Simulation summary

| crystal | method | ΔE_r [kJ/mol] | S–T gap of the attacking species [kJ/mol] |
|---|---|---|---|
| insertion of B(OH) into the H3Si–SiH3 bond | CCSD(T) (Psi4, jul-cc-pV(D+d)Z) | -165.80 | 287.11 |